First-principles data

* Ca1 N2 Ti1 (space group I-42d, no. 122), (102) surface: r²SCAN (remark: perhaps lowered by a distortion) surface formation energy 1.66 J/m^2
* Tc1 Zr8 (space group C2/m, no. 12), (10-1) surface: r²SCAN vacuum work function 3.84 eV
* Na2MgSiS4 (space group Pc): r²SCAN+rVV10 mean atomic volume 21.6 A^3/atom
* As2 Mg1 O4 (space group P42/mbc, no. 135): HSE06 enthalpy of formation -1.72 eV per atom
* Al3 B8 Mg1 (space group P6/mmm, no. 191): r²SCAN shear modulus 125 GPa, Young's modulus of elasticity 308 GPa
* Ge9 N10 O3 (space group P63/m, no. 176): HSE06 calculated band gap 3.79 eV
* indium monoantimonide (space group Pbam, no. 55): HSE06 calculated band gap 0.45 eV; vs measured: InSb (ZnS type, F-43m): band gap = 0.17 eV (298 K)
* niobium(IV) sulfide (space group C2/m, no. 12): r²SCAN+rVV10 enthalpy of formation -1.19 eV per atom; vs measured: NbS2 (phase not stated): formation enthalpy = -356 kJ/mol (298.15 K)
* ordered W0.5Mo0.5O3 (space group P-1, no. 2): r²SCAN+U with the gap of HSE06, with independent particles Im(ñ) of the film at 248 nm 1.61, n (film, λ = 248 nm) 2.87
* Bi3 Te1 (space group P-3m1, no. 164): r²SCAN+rVV10 enthalpy of formation -0.04 eV per atom
* Al1 As4 Cu1 Si2 (space group I-4, no. 82): r²SCAN r2SCAN-calculated ε_inf 12.01
* ordered NiSb0.5As0.5 (space group P-6m2, no. 187), spin-orbit: if heavy: Ziman's formula (on r²SCAN's electron-phonon coupling, with PBEsol's spin-orbit correction) phonon-limited TCR at 300 K (r2SCAN, including any SOC correction) 0.352 % per K